Task: estimate the DFT-r2SCAN result for SrNiCu2 in R-3m.
Answer: interband ε2 (3 eV) 6.7 and interband ε2 (5 eV) 3.4

Task: estimate the DFT-r2SCAN result for Ag6SnSb in Pmm2.
Answer: interband ε2 (3 eV) 13 and interband ε2 (5 eV) 4.4

Task: estimate the DFT-r2SCAN result for SrRh2Sb2 in C2/m.
Answer: interband ε2 (3 eV) 8.1 and interband ε2 (5 eV) 6.7

Q: What does DFT-r2SCAN give for SrFeAl9 in P6_3/mmc?
A: The interband ε2 (0.5 eV) is 65, the interband ε2 (0.75 eV) is 39, the interband ε2 (1 eV) is 34, the interband ε2 (1.25 eV) is 46, the interband ε2 (1.5 eV) is 41 and the interband ε2 (2 eV) is 29.

Q: What does DFT-r2SCAN give for Zr2Al4C5 in R-3m?
A: The interband ε2 (3 eV) is 4.5 and the interband ε2 (5 eV) is 7.6.

Task: estimate the DFT-r2SCAN result for WCoPt2 in I4/mmm.
Answer: interband ε2 (0.5 eV) 59, interband ε2 (0.75 eV) 48, interband ε2 (1 eV) 44, interband ε2 (1.25 eV) 37, interband ε2 (1.5 eV) 31 and interband ε2 (2 eV) 30

Task: estimate the DFT-r2SCAN result for In2Rh2O7 in Fd-3m.
Answer: interband ε2 (0.5 eV) 20, interband ε2 (0.75 eV) 6.1, interband ε2 (1 eV) 3.5, interband ε2 (1.25 eV) 0.45, interband ε2 (1.5 eV) 0.60 and interband ε2 (2 eV) 1.3

Q: What does DFT-r2SCAN give for Ce2SbO2 in I4/mmm?
A: The interband ε2 (3 eV) is 4.4 and the interband ε2 (5 eV) is 8.1.

Q: What does DFT-r2SCAN give for TaCuZn in I4mm?
A: The interband ε2 (0.5 eV) is 72, the interband ε2 (0.75 eV) is 48, the interband ε2 (1 eV) is 23, the interband ε2 (1.25 eV) is 17, the interband ε2 (1.5 eV) is 14 and the interband ε2 (2 eV) is 11.

Task: estimate the DFT-r2SCAN result for Ni2InAl in P6_3/mmc.
Answer: interband ε2 (0.5 eV) 26, interband ε2 (0.75 eV) 19, interband ε2 (1 eV) 9.7, interband ε2 (1.25 eV) 9.9, interband ε2 (1.5 eV) 12 and interband ε2 (2 eV) 10

Q: What does DFT-r2SCAN give for AgGa5 in Cmmm?
A: The interband ε2 (0.5 eV) is 122, the interband ε2 (0.75 eV) is 92, the interband ε2 (1 eV) is 83, the interband ε2 (1.25 eV) is 58, the interband ε2 (1.5 eV) is 47 and the interband ε2 (2 eV) is 21.

Q: What does DFT-r2SCAN give for Au4Zn2In in R-3m?
A: The interband ε2 (3 eV) is 5.3 and the interband ε2 (5 eV) is 3.7.

Q: What does DFT-r2SCAN give for MgTiTa in P4/nmm?
A: The interband ε2 (3 eV) is 15 and the interband ε2 (5 eV) is 7.7.

Task: estimate the DFT-r2SCAN result for ZrMnCoP2 in I-4m2.
Answer: interband ε2 (0.5 eV) 52, interband ε2 (0.75 eV) 48, interband ε2 (1 eV) 36, interband ε2 (1.25 eV) 27, interband ε2 (1.5 eV) 21 and interband ε2 (2 eV) 15

Task: estimate the DFT-r2SCAN result for Pt5Ga3 in Pbam.
Answer: interband ε2 (3 eV) 13 and interband ε2 (5 eV) 8.1

Task: estimate the DFT-r2SCAN result for Sr6Au5 in Immm.
Answer: interband ε2 (0.5 eV) 82, interband ε2 (0.75 eV) 35, interband ε2 (1 eV) 22, interband ε2 (1.25 eV) 14, interband ε2 (1.5 eV) 9.3 and interband ε2 (2 eV) 4.3

Task: estimate the DFT-r2SCAN result for Ti in P6_3/mmc.
Answer: interband ε2 (0.5 eV) 64, interband ε2 (0.75 eV) 53, interband ε2 (1 eV) 46, interband ε2 (1.25 eV) 32, interband ε2 (1.5 eV) 24 and interband ε2 (2 eV) 21

Q: What does DFT-r2SCAN give for Mg3Zn3Ga in C2/m?
A: The interband ε2 (0.5 eV) is 115, the interband ε2 (0.75 eV) is 53, the interband ε2 (1 eV) is 36, the interband ε2 (1.25 eV) is 36, the interband ε2 (1.5 eV) is 42 and the interband ε2 (2 eV) is 33.

Q: What does DFT-r2SCAN give for shandite-type Pd3Tl2S2?
A: The interband ε2 (0.5 eV) is 52, the interband ε2 (0.75 eV) is 27, the interband ε2 (1 eV) is 22, the interband ε2 (1.25 eV) is 21, the interband ε2 (1.5 eV) is 16 and the interband ε2 (2 eV) is 9.4.

Task: estimate the DFT-r2SCAN result for Ca2Pd3Ga4Ge in P-4m2.
Answer: interband ε2 (3 eV) 7.4 and interband ε2 (5 eV) 5.7

Q: What does DFT-r2SCAN give for La3PbC in Pm-3m?
A: The interband ε2 (3 eV) is 15 and the interband ε2 (5 eV) is 8.6.

Q: What does r2SCAN+rVV10 give for Tl4N2Br5 in C2/m?
A: The interband ε2 (0.5 eV) is 13, the interband ε2 (0.75 eV) is 3.6, the interband ε2 (1 eV) is 1.3, the interband ε2 (1.25 eV) is 2.2, the interband ε2 (1.5 eV) is 2.0 and the interband ε2 (2 eV) is 1.9.

Q: What does DFT-r2SCAN give for Rh2Zn5 in Pbam?
A: The interband ε2 (0.5 eV) is 34, the interband ε2 (0.75 eV) is 18, the interband ε2 (1 eV) is 11, the interband ε2 (1.25 eV) is 14, the interband ε2 (1.5 eV) is 14 and the interband ε2 (2 eV) is 17.

Q: What does DFT-r2SCAN give for Ta3GeC2 in P6_3/mmc?
A: The interband ε2 (0.5 eV) is 82, the interband ε2 (0.75 eV) is 96, the interband ε2 (1 eV) is 65, the interband ε2 (1.25 eV) is 34, the interband ε2 (1.5 eV) is 26 and the interband ε2 (2 eV) is 22.

Task: estimate the DFT-r2SCAN result for Mg2TiNbN4 in P2/m.
Answer: interband ε2 (3 eV) 11 and interband ε2 (5 eV) 5.5

Q: What does r2SCAN+rVV10 give for BaPdBiSb in Cmcm?
A: The interband ε2 (3 eV) is 9.0 and the interband ε2 (5 eV) is 7.3.

Q: What does DFT-r2SCAN give for Zr2CoCu in Fm-3m?
A: The interband ε2 (0.5 eV) is 28, the interband ε2 (0.75 eV) is 48, the interband ε2 (1 eV) is 36, the interband ε2 (1.25 eV) is 25, the interband ε2 (1.5 eV) is 18 and the interband ε2 (2 eV) is 14.

Q: What does DFT-r2SCAN give for La2MgPd3Sb4 in P-4m2?
A: The interband ε2 (0.5 eV) is 27, the interband ε2 (0.75 eV) is 18, the interband ε2 (1 eV) is 16, the interband ε2 (1.25 eV) is 16, the interband ε2 (1.5 eV) is 18 and the interband ε2 (2 eV) is 17.

Q: What does DFT-r2SCAN give for Ca2IrCu2 in C2/c?
A: The interband ε2 (0.5 eV) is 51, the interband ε2 (0.75 eV) is 38, the interband ε2 (1 eV) is 29, the interband ε2 (1.25 eV) is 23, the interband ε2 (1.5 eV) is 19 and the interband ε2 (2 eV) is 17.

Task: estimate the DFT-r2SCAN result for ScNiIrSi3 in I4/mmm.
Answer: interband ε2 (0.5 eV) 53, interband ε2 (0.75 eV) 38, interband ε2 (1 eV) 29, interband ε2 (1.25 eV) 18, interband ε2 (1.5 eV) 18 and interband ε2 (2 eV) 16

Task: estimate the DFT-r2SCAN result for Sc5Pd6Cu in Immm.
Answer: interband ε2 (0.5 eV) 99, interband ε2 (0.75 eV) 48, interband ε2 (1 eV) 21, interband ε2 (1.25 eV) 12, interband ε2 (1.5 eV) 7.9 and interband ε2 (2 eV) 6.3

Task: estimate the DFT-r2SCAN result for CaZn2In in Fm-3m.
Answer: interband ε2 (3 eV) 13 and interband ε2 (5 eV) 4.6